Simulation summary

We ran SCAN on Ag1 Au1 in R$\bar{3}$m (remark: doubtful: it includes the strain energy of another functional's geometry) and found that its E$_f$ is -0.06 eV atom⁻¹. Measurements on Ag0.5Au0.5 (alloy, Fm-3m) find a formation enthalpy of -0.95 kcal/mol (solid solution).
When an Ir atom occupying a Pt lattice site in Ge1 Pt2 Si1 Ti2 in P$\bar{4}$m2 (1 in 8) is calculated with r²SCAN, the unit-cell parameter a is 4.174 angstrom, the unit cell dimension c is 5.911 angstrom, the ⟨d$_{NN}$⟩ (dopant site, 8-fold coordination) is 2.532 angstrom and the relative change in volume per atom is -0.056 %.
We ran GGA-PBEsol on a Ti atom occupying a Ta lattice site in C2 Ta1 V1 in R$\bar{3}$m (1 in 7) and found that its energy of substitution is -0.85 eV.
When Cl substituting for N (next to 1 Ti and 5 Zr) in HfZr2Ti2N5 in I4/mmm (20% Cl) is calculated with TPSS (remark: doubtful: the average over energy may be far from the value at the Fermi level itself, and can even change the other way), the density of states N(E) averaged over approximately E$_F$ ± 0.4 eV is 0.390 states/eV per atom.
When TiCuAl4 in Cmmm is calculated with r²SCAN, the density of states N(E) averaged over approximately E$_F$ ± 0.4 eV is 0.410 states/eV per atom.
We ran r2SCAN+rVV10 on a sheet of PbAs2Se2Te2 in R-3m (2 layers) and found that its conduction band minimum below the vacuum level is 4.53 eV.
We ran r2SCAN+SOC on the (11$\bar{2}$0) surface of hexagonal close-packed rhenium (5.5 Å film) and found that its work function φ is 4.75 eV. As measured, it has a work function of 5.08 eV (single crystal, (11-20) face, clean surface, field emission).
We ran r²SCAN on Ti3MoSi2C6 in C2 and found that its mean atomic volume is 12.1 A^3/atom.
We ran GGA-PBE on the (10-10) surface of hcp Au in P63/mmc (20.2 Å film) and found that its density of states N(E) averaged over approximately E$_F$ ± 0.4 eV is 0.320 states/eV per atom.
When In5GaP5Sb in P3m1 is calculated with GGA-PBE, the unit-cell parameter a is 4.236 angstrom and the unit cell dimension c is 20.89 angstrom.
When the (001) surface of CrB-type strontium monosilicide (12.2 Å film) is calculated with GGA-PBEsol (remark: doubtful), the density of states N(E) averaged over approximately E$_F$ ± 0.2 eV is 0.252 states/eV per atom.
When Gd4 Lu1 O12 Sc3 in P$\bar{1}$ is calculated with SevenNet-l3i5 (machine-learned potential), the mean atomic volume is 13.1 A^3/atom.